With r²SCAN, we obtain for Sr2PdLiAs2 [P-6m2] (+1% uniaxial strain along [010], other dimensions held) a mean distance to the nearest neighbour of 2.774 Å, a shortest distance from As to its first shell of neighbours of 2.516 Å and a longest distance from As to its first shell of neighbours of 2.529 Å.